crystal	symmetry	system	theory	film thickness required to reach an optical density of 3 at 193 nm [nm]	n (film, λ = 193 nm)	extinction coefficient k of the film at 193 nm
LaRu₂RhB₂	Cmmm	gap: HSE06	r²SCAN, with independent particles	52	1.96	2.02
HgTaSeS	Pc	gap: HSE06	r²SCAN+rVV10, with independent particles	52	2.02	2.04
Ag4Cd4Ga3AlTe6Se6	P1	gap: HSE06	r²SCAN with the gap of HSE06, with independent particles	51	2.11	2.05
MoFe2B2	P4/mbm	gap: HSE06	r²SCAN, with independent particles	49	1.93	2.17
BaBi3O4SeI	P4/nmm	gap: HSE06	r²SCAN with the gap of HSE06, with independent particles	62	1.85	1.73
LaPtO	Cmcm	gap: HSE06	r²SCAN, with independent particles	78	1.74	1.37
Th₂Pt₂Au₂InSn	P-3m1	gap: HSE06	PBEsol, with independent particles	47	1.60	2.29